Formula	Space group	Method	Remark	Result	experiment
NbPd₄Au	C2/m	r²SCAN	-	reflection dip wavelength λ_dip 530 nm; dip reflectance 58 %	-
La₃SiN₄F	Pnma	r²SCAN	-	C44 82.2 GPa; C55 70.6 GPa; C66 60.3 GPa	-
LaFe₂P₂	I4/mmm	r²SCAN	metallic, and in good metals electrons carry most of the heat	B/G ratio 1.73; vl 5.26 km/s; S-wave velocity VS 3.01 km/s; mean sound velocity vm 3.34 km/s; θ_Debye 388 K; lower limit of lattice thermal conductivity 0.95 W m⁻¹ K⁻¹	-
C₆H₈MnO₄S₂	P2₁2₁2	r2SCAN+rVV10 shifted to the HSE06 gap	-	direct-transition absorption onset at α = 1 × 10⁴ cm⁻¹ 5.08 eV; theoretical offset of the absorption onset above the band gap 0.20 eV; direct-transition absorption onset at α = 10 × 10⁴ cm⁻¹ 6.51 eV; 589 nm absorption coefficient due to k-conserving transitions 0.00 per μm; limiting efficiency of a 0.5-micrometre-thick solar cell based on the direct absorption spectrum 0.0 %	-
RbZn₂NpCl₈	R-3	r2SCAN+U	-	average Bader volume per Rb atom 31.3 Å³; average Bader volume per Zn atom 12.7 Å³; average Bader volume per Np atom 21.3 Å³; average Bader volume per Cl atom 32.8 Å³	-
MgV(CO₃)₂	R-3	r2SCAN+U	-	C15 -7.7 GPa	-
SrY2S4	Pnma	r²SCAN	-	rigidity modulus 34.1 GPa; Young's modulus 86.7 GPa; transverse contraction ratio 0.27; D_calc 3.79 g cm⁻³; bulk modulus of elasticity 62.3 GPa; universal anisotropy factor AU 0.22	density = 3.82 g/cm³ (orthorhombic, X-ray density)
Mn3Cr3W2O16	P1	r2SCAN+U	-	bulk modulus B0 126 GPa	-
FeRhSe₂	P-4m2	r2SCAN+rVV10	-	principal component of the electric field gradient at the iron site 0.66 ×10²¹ V/m²; EFG asymmetry (Fe) 0.30; principal component of the electric field gradient at the rhodium site 5.90 ×10²¹ V/m²; EFG asymmetry (Rh) 0.12; principal component of the electric field gradient at the selenium site 15.0 ×10²¹ V/m²; EFG asymmetry (Se) 0.11	-
Sc5MgRu6	Immm	r²SCAN	-	mean atomic volume 16 Å^3/atom	-
CaScMgPt2	I-4m2	r²SCAN	-	unsigned quadrupole coupling constant (QCC) of Sc 7.92 MHz; highest zero-field quadrupole resonance frequency of the Sc nuclei 1.70 MHz; principal component of the electric field gradient at the magnesium site 0.40 ×10²¹ V/m²; EFG asymmetry (Mg) 0.00; unsigned quadrupole coupling constant (QCC) of Mg 1.91 MHz; highest zero-field quadrupole resonance frequency of the Mg nuclei 0.574 MHz	-
Rb₆NpO₆	R-3	r2SCAN+U	-	mean atoms-in-molecules (AIM) charge on Rb 0.81 e; mean atoms-in-molecules (AIM) charge on Np 2.74 e; mean atoms-in-molecules (AIM) charge on O -1.27 e	-
TiPd₆Te	P4/mmm	r²SCAN	-	mean atoms-in-molecules (AIM) charge on Ti 1.60 e; mean atoms-in-molecules (AIM) charge on Pd -0.30 e; mean atoms-in-molecules (AIM) charge on Te 0.19 e	-
SnBi	P4/nmm	r2SCAN+rVV10	-	occupation n_6p per Bi atom 3.1; bismuth 6p band centre (filled states only, Fermi level at zero) -2.86 eV	-
Zr₅Sn₃N	P6₃/mcm	r²SCAN	-	unscreened intraband plasma energy 2.51 eV; lowest principal unscreened plasma frequency 2.15 eV; energy of the lowest plasmon mode 16.73 eV; αs (opaque sample) 50 %; visible transmittance T_vis at a film thickness of 10 nm 25 %; energy width ΔE of the hyperbolic window 0.00 eV	-
CsP₂AtO₈	C2/m	r2SCAN shifted to the HSE06 gap	-	long-wavelength refractive index 1.80; optical dielectric constant 3.25; RI at 589 nm 1.85; Δn (long-wavelength limit) 0.073; Δn at 589 nm 0.088; V-number 23	-